With DFT (r2SCAN), we obtain for F on N's site next to O on N's site in wurtzite GaN (P63mc) (in its lowest form at each charge) (remark: the pair may not be bound; not checked against measurements) a minimum principal component of the elastic dipole tensor, charge state +3, Fermi level at the valence band maximum (positive for expansion) of 4.6 eV, a middle principal elastic dipole moment at charge +3, Fermi level at VBM (sign convention: positive expands the crystal) of 14.5 eV and a highest principal component of the elastic dipole tensor, P_max (charge state +3, Fermi level at the valence band maximum, positive for expansion of the host) of 15.0 eV. With ωB97M-V//ωB97X-D3(BJ), we obtain for gaseous MoMeCl2 (name: dichloro(methyl)molybdenum) (remark: not checked against measurements) a VIE of 8.69 eV, an adiabatic ionisation potential (AIP) of 8.46 eV, an EA (vertical) of 1.39 eV, an EA (adiabatic) of 2.11 eV and an anion vertical electron detachment energy (VEDE) of 2.63 eV. With PBE0-D3(BJ)//ωB97X-D3(BJ), we obtain for the Ga(C2H5)3···N2H4 precursor complex on the gas-phase protolysis pathway to Ga(NH2NH)(C2H5)2 + C2H6 (singlet) (remark: not checked against measurements) a 298 K enthalpy referenced to the isolated reactants of -77.5 kJ/mol. Calculations on the gas-phase reaction HfCl2(OH)2 → HfCl2(OH) + OH with PBE0-D3(BJ) (remark: not checked against measurements) yield a BDE_298 of 534.5 kJ/mol and an entropy of reaction at 298 K and 1 bar of 144 J/(mol K). With r²SCAN+rVV10, we obtain for Al0.67Sc0.33N in the flat-layer P6_3/mmc-type hexagonal structure (planarity imposed), 16.7% of cation sites occupied by Ga (clamped to the wurtzite phase's (0001) plane at +1% biaxial strain, one quasi-random Al24Sc16Ga8N48 cell) an effective CN of Al of 3.6, a mean bond distance of Al to its bonded neighbours of 1.879 Å, an effective CN of Sc of 4.5, a mean bond distance of Sc to its bonded neighbours of 2.064 Å, an effective CN of Ga of 3.5 and a mean bond distance of Ga to its bonded neighbours of 1.912 Å. Calculations on an isolated pair of neutral Ca and Rh atoms (lowest electronic state found, head-on collision, by centre-of-mass energy) with scalar-relativistic MP2 (remark: not checked against measurements) yield a distance of closest approach at 30 eV of 1.250 Å, a distance of closest approach at 100 eV of 1.015 Å, a distance of closest approach at 300 eV of 0.803 Å, a distance of closest approach at 1000 eV of 0.582 Å and a distance of closest approach at 3000 eV of 0.398 Å. With r²SCAN+rVV10, we obtain for a Si atom (in Cl5Si2; bonded to 2 Cl and Si, and to 3 O of the surface) of the adsorbed product of the step O-H* + Si2Cl6 → O-Si(SiCl3)Cl2* + HCl (SiCl3 = trichlorosilyl) on hydroxylated α-Al2O3(0001) slab carrying 15.3 bridging OH groups per square nanometer of surface (coverage 0.73 per nm²) (remark: the product may have lower forms) a smallest bonded Si–Cl distance of 2.19 Å, a largest bond length d(Si–Cl) of 2.27 Å, a Si-Si bond distance of 2.41 Å, a shortest Si–O bond length to the surface of 1.70 Å, a maximum Si–O bond distance to the substrate of 1.93 Å and a vertical distance above the highest heavy atom of the adsorbate-free surface of 1.2 Å. With LAK on r²SCAN geometries, we obtain for an In atom (bonded to 5 O; to 4 O without the defect; 3.78 Å from the defect) at interstitial H (charge +1; as a hydroxyl; nearest metals In at 2.5 Å, In at 2.7 Å, In at 2.7 Å, Zn at 2.8 Å and Zn at 2.9 Å) in amorphous In-Zn oxide (In:Zn = 1:1) (remark: such values missed their lab check, which had only other elements; a learned potential made the glass; includes a lasting rearrangement of the glass) a C_Q(¹¹⁵In) of -378 MHz. With HSE06 on r²SCAN geometries, we obtain for an In atom (neighbours O at 2.11, 2.13, 2.14, 2.17, 2.24 and 2.26 Å; nearest metal In at 2.98 Å; 3.39 Å from the defect) at interstitial H (charge 0; as H on metal; nearest metals Zn at 1.7 Å, Zn at 2.3 Å, Zn at 2.9 Å, Ga at 3.1 Å and In at 3.4 Å) in low-density amorphous structure of InGaZnO4 at 5.24 grams per cubic centimetre (remark: a learned potential made the glass; this method's Ga and In couplings were 30 to 70% too small in two measured radicals; the isotropic part lacks core polarization; this form is never the stable one in HSE06) an A_iso(¹¹⁵In) of -22.6 MHz, a smallest-magnitude eigenvalue of the In-115 hyperfine matrix of -22.1 MHz, a middle eigenvalue of the In-115 hyperfine matrix (ordered by magnitude) of -22.7 MHz and a strongest principal hyperfine coupling to the indium-115 nucleus of -22.9 MHz. With DFT (r2SCAN), we obtain for substitutional Ru (Ru_Au) in face-centered cubic gold (remark: the same calculation in PBEsol missed its lab check) a relaxation volume ΔV_rel of -2.3 Å^3, a dE_f/dε for biaxial strain in the (111) plane, tension positive of 12 meV/% and a slope of defect formation energy vs. axial tensile strain, uniaxial stress in the [100] direction of 1 meV/%. With rev-vdW-DF2, we obtain for the reaction C2H4* → 2 CH2* on Al/Rh-terminated RhAl(110) (remark: this method missed its lab check) a barrier height from the adsorbed reactant to the transition state of 1.91 eV and an E_TS relative to the gas-phase reactant of 0.81 eV. Calculations on the reaction HfCp(NMe2)3 → Hf(C5H5)(NMe2)2* + NMe2* (HfCp(NMe2)3 = (cyclopentadienyl)tris(dimethylamido)hafnium) at a full inhibitor layer of pyridine (bound by pyridine → C5H4N* + ½ H2; 4.7 per nm²), less one molecule per cell, on bare W(110) (1.48 nm² cell, gas at 10 Pa) with transition-state theory on r²SCAN+rVV10 (remark: not checked against measurements; a structure isn't fully relaxed; from a constrained structure, not a true saddle; the final products' energy is unknown; the inhibitors move aside, over an unknown barrier; with estimated vibrations) yield a log10 of the net turnover frequency in s⁻¹ at 150 °C, neglecting competing reactions of -32.6, a log10 of the net turnover frequency in s⁻¹ at 250 °C, neglecting competing reactions of -27.8 and a log10 of the net turnover frequency in s⁻¹ at 350 °C, neglecting competing reactions of -24.4.